Computed values

PET-OMAD-S (machine-learned potential) gives rhombohedral Mg8Te3SSe4 (R-3m) a mean atomic volume of 21.9 A^3/atom.

RPBE gives gamma-FeSi2 (111) (t_film = 9.3 Å) (remark: doubtful) a magnetization M of 0.00 μ_B/atom.

PET-OMat-S (machine-learned potential) gives monoclinic TiPdSi2 (P21/m) a mean atomic volume of 15.2 A^3/atom.

DFT (PBE) gives the (11-20) surface of InGaP2 (P3m1) (6.1 Å film) an electron affinity of 4.39 eV.

rSCAN gives corundum-type Ga2O3 (0001) (t_film = 4.5 Å) an electron affinity of 3.78 eV. Experiment gives Ga2O3 (C2/m) an electron affinity of 4 eV (approximate).

DFT (PBE) gives NbW2 (Fmmm) a density of states within about 0.2 eV of the Fermi energy of 0.458 states/eV per atom and an average electron speed at the Fermi level of 7.758 10⁵ m/s.

DFT (PBEsol) predicts that ThCr2Si2-type BaRh2As2 (101) (I4/mmm) (t_film = 3.8 Å) has a surface energy σ of 1.08 J m⁻².

DFT (PBEsol) gives titanium-site nickel (Ni_Ti) in tetragonal Sr2HfTiO6 (I4/m) (sublattice concentration 1/4) a length of lattice vector a of 5.577 angstrom, a lattice constant c of 7.989 angstrom, an average distance from the dopant site to its 6 nearest neighbors of 1.903 angstrom and a relative change in mean atomic volume of -1.489 %.

RPBE predicts that monoclinic Y2Re4Si2BC (C2/m) has a density of states within about 0.4 eV of the Fermi energy of 0.483 states/eV per atom.

rev-vdW-DF2 predicts that a neutral molybdenum antisite on the selenium site (Mo_Se) in 2H-MoSe2 (biaxial ε∥ = +3.6% on (0001), 24 atoms/cell) (remark: doubtful) has a net spin magnetisation per cell of 2.002 μ_B.

PBE+D3(BJ) gives wurtzite CdSe (11-20) (t_film = 6.4 Å) a surface energy σ of 0.46 J m⁻².

DFT (PBEsol) predicts that the (110) surface of WMo2 (I4/mmm) (11.1 Å film) has a calculated band-gap energy of 0.00 eV.

r2SCAN meta-GGA predicts that monoclinic ScCu3In2O6 (C2/m) has a calculated largest Eg near the Fermi energy of 1.279 eV and a calculated gap between the highest occupied and lowest unoccupied levels of 1.279 eV.

DFT (PBE) predicts that tetragonal HfTi2N3 (I4/mmm) has a K0 of 262 GPa.

DFT-LDA predicts that triclinic Cd6S5Te (P1) (remark: doubtful: the gap is so narrow that the bands may be inverted) has an effective mass of electrons of 0.07 m_0.

r2SCAN meta-GGA predicts that triclinic NaLi3PbO4 (P-1) has an effective mass of electrons of 0.40 m_0.